Simulation summary

With HSE06 hybrid DFT, we obtain for rhombohedral RaBiO3 [R-3, #148] a calculated least direct gap of 1.72 eV.